Formula & Case & Method & Remark & Theoretical E$_{g}$(doped) − E$_{g}$(undoped), taken between host-like band edges [eV] \\
\hline
Bi-doped ZnO (P63mc, 1.39% of Zn sites substituted, 5.9×10²⁰ cm⁻³) & neutral dopants in a periodic supercell, undoped r2SCAN lattice parameters, without SOC & LAK on r2SCAN geometries & the same calculation in HSE06 missed its lab check & 0.183 \\
bulk InP (F-43m) in which Hg substitutes for 6.25% of the In (N_Hg = 1.2×10²¹ cm⁻³) & periodic doping, neutral charge state, lattice vectors held at pristine r2SCAN+rVV10 values, SOC off & DFT (r2SCAN) & the same calculation in HSE06 missed its lab check & -0.126 \\